{"formula": "gaseous MoCp(CO)2⁺", "case": "triplet, cation of: dicarbonyl(cyclopentadienyl)molybdenum", "xc": "r2SCAN-D4//ωB97X-D3(BJ)", "remark": "the singlet is spin-contaminated, so the true gap may differ much; a ground state's spin is unsure", "ΔE_elec(singlet − triplet) [eV]": 0.08}
{"formula": "gaseous Ni(NMe2)2", "case": "name: bis(dimethylamido)nickel", "xc": "B2GP-PLYP-D3(BJ)//ωB97X-D3(BJ)", "remark": "the singlet is spin-contaminated, so the true gap may differ much; a ground state's spin is unsure", "ΔE_elec(singlet − triplet) [eV]": 0.26}
{"formula": "gaseous Se(CF3)⁺", "case": "triplet, cation of: (trifluoromethyl)selenium", "xc": "B2GP-PLYP-D3(BJ)//ωB97X-D3(BJ)", "remark": "the singlet is spin-contaminated, so the true gap is probably about twice this", "ΔE_elec(singlet − triplet) [eV]": 0.46}
{"formula": "gaseous ZrCp(NH2)", "case": "name: amido(cyclopentadienyl)zirconium", "xc": "ωB97M-V//ωB97X-D3(BJ)", "remark": "the singlet is spin-contaminated, so the true gap is probably about twice this", "ΔE_elec(singlet − triplet) [eV]": 0.11}
{"formula": "gaseous MoF5⁻", "case": "triplet, anion of: molybdenum pentafluoride", "xc": "PBE0-D3(BJ)//ωB97X-D3(BJ)", "remark": "the singlet is spin-contaminated, so the true gap is probably about twice this", "ΔE_elec(singlet − triplet) [eV]": 0.40}
{"formula": "gaseous IrBr2⁻", "case": "triplet, anion of: iridium dibromide", "xc": "r2SCAN-D4//ωB97X-D3(BJ)", "remark": "the singlet is spin-contaminated, so the true gap is probably about twice this", "ΔE_elec(singlet − triplet) [eV]": 0.43}
{"formula": "gaseous SnI⁻", "case": "triplet, anion of: tin monoiodide", "xc": "r2SCAN-D4//ωB97X-D3(BJ)", "remark": "the singlet is spin-contaminated, so the true gap is probably about twice this", "ΔE_elec(singlet − triplet) [eV]": 0.20}
{"formula": "gaseous MoCl(CO)2⁺", "case": "triplet, cation of: dicarbonylchloromolybdenum", "xc": "B2GP-PLYP-D3(BJ)//ωB97X-D3(BJ)", "remark": "the singlet is spin-contaminated, so the true gap is probably about twice this; a ground state's spin is unsure", "ΔE_elec(singlet − triplet) [eV]": 0.27}
{"formula": "gaseous SiMe⁻", "case": "triplet, anion of: methylsilicon", "xc": "ωB97M-V//ωB97X-D3(BJ)", "remark": "the singlet is spin-contaminated, so the true gap is probably about twice this", "ΔE_elec(singlet − triplet) [eV]": 0.26}
{"formula": "gaseous RhCp(NH3)", "case": "name: ammine(cyclopentadienyl)rhodium", "xc": "B2GP-PLYP-D3(BJ)//ωB97X-D3(BJ)", "remark": "the singlet is spin-contaminated, so the true gap is probably about twice this", "ΔE_elec(singlet − triplet) [eV]": 0.26}
{"formula": "gaseous ReF4⁻", "case": "triplet, anion of: rhenium tetrafluoride", "xc": "PBE0-D3(BJ)//ωB97X-D3(BJ)", "remark": "the singlet is spin-contaminated, so the true gap may differ much; a ground state's spin is unsure", "ΔE_elec(singlet − triplet) [eV]": 0.32}
{"formula": "gaseous WF2Cl⁺", "case": "triplet, cation of: chlorodifluorotungsten", "xc": "B2GP-PLYP-D3(BJ)//ωB97X-D3(BJ)", "remark": "the singlet is spin-contaminated, so the true gap may differ much; a ground state's spin is unsure", "ΔE_elec(singlet − triplet) [eV]": 0.11}
{"formula": "gaseous TaF", "case": "name: tantalum monofluoride", "xc": "r2SCAN-D4//ωB97X-D3(BJ)", "remark": "the singlet is spin-contaminated, so the true gap is probably about twice this", "ΔE_elec(singlet − triplet) [eV]": 0.01}
{"formula": "gaseous IrMeF2", "case": "name: difluoro(methyl)iridium", "xc": "PBE0-D3(BJ)//ωB97X-D3(BJ)", "remark": "the singlet is spin-contaminated, so the true gap is probably about twice this", "ΔE_elec(singlet − triplet) [eV]": 0.35}
{"formula": "gaseous TiEt⁻", "case": "triplet, anion of: ethyltitanium", "xc": "PBE0-D3(BJ)//ωB97X-D3(BJ)", "remark": "the singlet is spin-contaminated, so the true gap is probably about twice this", "ΔE_elec(singlet − triplet) [eV]": 0.44}
{"formula": "gaseous IrBr", "case": "name: iridium monobromide", "xc": "r2SCAN-D4//ωB97X-D3(BJ)", "remark": "the singlet is spin-contaminated, so the true gap is probably about twice this", "ΔE_elec(singlet − triplet) [eV]": 0.36}
{"formula": "gaseous B(SiH3)2⁻", "case": "triplet, anion of: bis(silyl)boron", "xc": "PBE0-D3(BJ)//ωB97X-D3(BJ)", "remark": "the singlet is spin-contaminated, so the true gap is probably about twice this", "ΔE_elec(singlet − triplet) [eV]": 0.25}
{"formula": "gaseous WOBr2", "case": "name: dibromooxotungsten", "xc": "ωB97M-V//ωB97X-D3(BJ)", "remark": "the singlet is spin-contaminated, so the true gap may differ much; a ground state's spin is unsure", "ΔE_elec(singlet − triplet) [eV]": 0.08}
{"formula": "gaseous ZrCpF", "case": "name: (cyclopentadienyl)fluorozirconium", "xc": "r2SCAN-D4//ωB97X-D3(BJ)", "remark": "the singlet is spin-contaminated, so the true gap is probably about twice this", "ΔE_elec(singlet − triplet) [eV]": 0.14}
{"formula": "gaseous BiO⁻", "case": "triplet, anion of: bismuth monoxide", "xc": "r2SCAN-D4//ωB97X-D3(BJ)", "remark": "the singlet is spin-contaminated, so the true gap is probably about twice this", "ΔE_elec(singlet − triplet) [eV]": 0.22}
{"formula": "gaseous PdOCl⁻", "case": "triplet, anion of: chlorooxopalladium", "xc": "ωB97M-V//ωB97X-D3(BJ)", "remark": "the singlet is spin-contaminated, so the true gap is probably about twice this", "ΔE_elec(singlet − triplet) [eV]": 0.32}
{"formula": "gaseous WOBr3⁻", "case": "triplet, anion of: tribromooxotungsten", "xc": "ωB97M-V//ωB97X-D3(BJ)", "remark": "the singlet is spin-contaminated, so the true gap is probably about twice this", "ΔE_elec(singlet − triplet) [eV]": 0.29}
{"formula": "gaseous MoHCl3", "case": "name: trichlorohydridomolybdenum", "xc": "r2SCAN-D4//ωB97X-D3(BJ)", "remark": "the singlet is spin-contaminated, so the true gap is probably about twice this", "ΔE_elec(singlet − triplet) [eV]": 0.40}
{"formula": "gaseous SiBr⁻", "case": "triplet, anion of: bromosilylidyne radical", "xc": "PBE0-D3(BJ)//ωB97X-D3(BJ)", "remark": "the singlet is spin-contaminated, so the true gap is probably about twice this", "ΔE_elec(singlet − triplet) [eV]": 0.21}
{"formula": "gaseous IrOCl2⁻", "case": "triplet, anion of: dichlorooxoiridium", "xc": "B2GP-PLYP-D3(BJ)//ωB97X-D3(BJ)", "remark": "the singlet is spin-contaminated, so the true gap is probably about twice this", "ΔE_elec(singlet − triplet) [eV]": 0.22}
{"formula": "gaseous WCl4Br⁻", "case": "triplet, anion of: bromotetrachlorotungsten", "xc": "PBE0-D3(BJ)//ωB97X-D3(BJ)", "remark": "the singlet is spin-contaminated, so the true gap is probably about twice this", "ΔE_elec(singlet − triplet) [eV]": 0.34}
{"formula": "gaseous RuH2F⁻", "case": "triplet, anion of: fluorodihydridoruthenium", "xc": "r2SCAN-D4//ωB97X-D3(BJ)", "remark": "the singlet is spin-contaminated, so the true gap is probably about twice this", "ΔE_elec(singlet − triplet) [eV]": 0.43}
{"formula": "gaseous HfF(NH3)⁻", "case": "triplet, anion of: amminefluorohafnium", "xc": "ωB97M-V//ωB97X-D3(BJ)", "remark": "the singlet is spin-contaminated, so the true gap is probably about twice this; a ground state's spin is unsure; more diffuse functions might bind the anion more", "ΔE_elec(singlet − triplet) [eV]": 0.02}
{"formula": "gaseous ZrClI", "case": "name: chloroiodozirconium", "xc": "PBE0-D3(BJ)//ωB97X-D3(BJ)", "remark": "the singlet is spin-contaminated, so the true gap is probably about twice this", "ΔE_elec(singlet − triplet) [eV]": 0.17}
{"formula": "gaseous Rh(OH)2⁻", "case": "triplet, anion of: dihydroxorhodium", "xc": "ωB97M-V//ωB97X-D3(BJ)", "remark": "the singlet is spin-contaminated, so the true gap is probably about twice this", "ΔE_elec(singlet − triplet) [eV]": 0.30}
{"formula": "gaseous BiF2⁻", "case": "triplet, anion of: bismuth difluoride", "xc": "PBE0-D3(BJ)//ωB97X-D3(BJ)", "remark": "a ground state's spin is unsure", "ΔE_elec(singlet − triplet) [eV]": 0.07}
{"formula": "gaseous NiI(NH2)", "case": "name: amidoiodonickel", "xc": "PBE0-D3(BJ)//ωB97X-D3(BJ)", "remark": "the singlet is spin-contaminated, so the true gap is probably about twice this", "ΔE_elec(singlet − triplet) [eV]": 0.48}